Computed values

Ca3SbP (space group Pmma, no. 51)
functional: r²SCAN+rVV10
avg. Bader vol. (Ca): 15.7 Å³
avg. Bader vol. (Sb): 55.5 Å³
avg. Bader vol. (P): 43.9 Å³

NaCaAlF6·H2O (space group C2/c, no. 15)
functional: r²SCAN
avg. Bader vol. (Na): 8.3 Å³
avg. Bader vol. (Ca): 11.2 Å³
avg. Bader vol. (Al): 3.0 Å³
avg. Bader vol. (O): 14.7 Å³
avg. Bader vol. (H): 1.6 Å³
avg. Bader vol. (F): 13.6 Å³

Bi2Sb2Te3Se3 (space group R3m, no. 160)
functional: r²SCAN+rVV10
avg. Bader vol. (Bi): 25.1 Å³
avg. Bader vol. (Sb): 24.6 Å³
avg. Bader vol. (Te): 39.4 Å³
avg. Bader vol. (Se): 30.8 Å³

Rh5AuIn4 (space group P4/mmm, no. 123)
functional: r²SCAN
avg. Bader vol. (Rh): 17.3 Å³
avg. Bader vol. (Au): 17.8 Å³
avg. Bader vol. (In): 14.7 Å³

LiTlThS3 (space group Cmcm)
functional: r²SCAN+rVV10
avg. Bader vol. (Li): 3.4 Å³
avg. Bader vol. (Tl): 30.6 Å³
avg. Bader vol. (Th): 20.9 Å³
avg. Bader vol. (S): 31.9 Å³

FeRh4CuIn2 (space group P4/mmm, no. 123)
functional: r²SCAN
avg. Bader vol. (Fe): 10.8 Å³
avg. Bader vol. (Rh): 17.0 Å³
avg. Bader vol. (Cu): 11.6 Å³
avg. Bader vol. (In): 13.9 Å³

Co2ZnSn (space group Fm-3m)
functional: r²SCAN
avg. Bader vol. (Co): 12.6 Å³
avg. Bader vol. (Zn): 11.5 Å³
avg. Bader vol. (Sn): 16.2 Å³

CaIn2Bi (space group I-4m2, no. 119)
functional: r²SCAN+rVV10
avg. Bader vol. (Ca): 15.0 Å³
avg. Bader vol. (In): 29.4 Å³
avg. Bader vol. (Bi): 36.2 Å³

Y2Pd2Cu (space group C2/m)
functional: r²SCAN
avg. Bader vol. (Y): 16.0 Å³
avg. Bader vol. (Pd): 25.6 Å³
avg. Bader vol. (Cu): 17.5 Å³

AgIrS2 (space group P21/m, no. 11)
functional: r²SCAN
avg. Bader vol. (Ag): 25.2 Å³
avg. Bader vol. (Ir): 15.7 Å³
avg. Bader vol. (S): 18.8 Å³

Ga2Te2IBr (space group Cm, no. 8)
functional: r²SCAN+rVV10
avg. Bader vol. (Ga): 16.5 Å³
avg. Bader vol. (Te): 44.0 Å³
avg. Bader vol. (I): 47.9 Å³
avg. Bader vol. (Br): 41.4 Å³

BaNiAs (space group Pnma)
functional: r²SCAN+rVV10
avg. Bader vol. (Ba): 28.3 Å³
avg. Bader vol. (Ni): 16.8 Å³
avg. Bader vol. (As): 29.7 Å³